Computed values

K2TeI2Cl4 (I4/m) by r2SCAN+rVV10 => theoretical band gap 2.05 eV
B1 zinc oxide, temperature: 300, bands: hse06, carriers: electrons, doping: 19 by strained cells' stresses (r2SCAN) => longitudinal modulus, as AMSET was given it 293 GPa
LiCaGa₃ (R-3m) by r2SCAN => net moment 0.00 μB per atom
LuGe2 (Cmcm) by r2SCAN+rVV10 => net moment 0.00 μB per atom
CsBrF6 (R-3) by r2SCAN => energy of formation -1.59 eV per atom
BaTiSi₃O₉ (P-6c2) by HSE06 => theoretical band gap 5.04 eV
LuBi₃O₄Cl₄ (Amm2) by HSE06 => theoretical least direct gap 3.85 eV
LiBaIn₃ (I-4m2) by r2SCAN, for the best-conducting or the mean polarisation (remark: above a zero of ε1 at 1.28 eV that is too damped to count) => energy of the lowest plasmon for the best-conducting or the mean polarisation 10.53 eV
cesium tin chloride (R3m) by r2SCAN+rVV10 => density 3.50 g/cm³, energy above competing phases 27 meV/atom, cohesive energy 3.33 eV/atom [experimental value: CsSnCl3 (monoclinic, P21/c): density = 3.45 g/cm³ (single crystal, directly measured density)]
Hg₂SO₃F₂ (Pm) by r2SCAN+D4 => volume 18.0 Å³ per atom
niobium pentachloride (C2/m) by r2SCAN+rVV10 => energy of formation -1.58 eV per atom [experimental value: NbCl5 (monoclinic, C2/m): formation enthalpy = -797.5 kJ/mol (298 K)]
ScNi2Al5 (I4/mmm) by r2SCAN => density 4.25 g/cm³, energy above competing phases 33 meV/atom, cohesive energy 4.48 eV/atom, states at Fermi level 0.37 per eV per atom
PdBe12 (I4/mmm) by r2SCAN => spin polarisation of the current, negative for the minority spin 0.0 %, lowest plasma frequency of any direction 3.60 eV, highest plasma frequency of any direction 4.65 eV, resistivity times mean free path 20.8 10⁻¹⁶ Ω m², resistivity times mean free path, along the best axis 15.6 10⁻¹⁶ Ω m², resistivity times mean free path, along the worst axis 25.0 10⁻¹⁶ Ω m²
hawleyite (cadmium sulfide) by strained cells' levels (r2SCAN, without spin-orbit coupling) => electrons' deformation potential 3.9 eV
Th2PdSi3 (P6/mmm) by r2SCAN => theoretical band gap 0.00 eV
KCrHfS₄ (P2/m) by HSE06 => theoretical least direct gap 2.22 eV
BaCd2PbBi (Cmcm) by HSE06 => theoretical band gap 0.00 eV
Zr₆MoPb₂ (P-62m) by PBE => density 8.53 g/cm³, energy above competing phases 25 meV/atom, cohesive energy 5.64 eV/atom, states at Fermi level 0.88 per eV per atom
Hg₂Mo₄Te₃Se₅ (Pm) by r2SCAN+rVV10 => net moment 0.00 μB per atom
Sn₃O₂F₂ (P-42₁c) by r2SCAN with independent particles and HSE06's gap, at 589 nm => birefringence at 589 nm, if that lies below the direct gap 0.043, refractive index at 589 nm, if that lies below the direct gap 2.02
ScRhSi (Pnma) by r2SCAN+rVV10 => net moment 0.00 μB per atom
CsCuZrCl₆ (R3m) by r2SCAN+rVV10 => energy of formation -1.89 eV per atom
NaMg₂Au (Fm-3m) by r2SCAN => ratio of the second-greatest to the greatest of the three principal plasma energies 1
Ba₂ZnCl₆ (P-3) by r2SCAN+rVV10 => energy of formation -2.47 eV per atom